Computed values

| compound | space group | system | experiment | method | remark | result |
|---|---|---|---|---|---|---|
| Sn6Fe4Y (001) | I-42m | d_slab = 9.4 Å | - | r²SCAN | - | surface energy 0.70 J/m² |
| ScHfRhCo | F-43m | (110) surface, 6.7 Å film | - | HISS | - | net spin moment 0.10 μB per atom |
| chalcopyrite CdSiAs2 | - | Mn-for-Si substitution, with 6.25% manganese | undoped CdSiAs2 (chalcopyrite, I-42d): band gap = 1.55 eV (298 K, direct) | HSE | - | theoretical width of the largest electronic gap close to E_F 0.887 eV; total magnetic moment per cell 3 μB; maximum local spin moment 4.019 μB |
| TiCu2Li2S4 (001) | I-42m | d_slab = 11.2 Å | - | r²SCAN | - | VBM depth below vacuum 3.92 eV |
| MnSeF | P3m1 | atomically thin sheet, N = 2 layers | - | LDA+U | doubtful | electron work function 5.96 eV |
| Zn4NiSc | Pmma | W-for-Sc substitution, substitution level 1/4 | - | LDA | - | electronic density of states near the Fermi level (within about 0.4 eV) 0.453 states/eV per atom |
| Ta2HfC2 (010) | Immm | d_slab = 8.6 Å | - | r²SCAN | - | surface energy 2.30 J/m² |
| BiIrP (001) | P21/c | d_slab = 11.7 Å | - | GGA-PBEsol | - | electron work function 4.54 eV |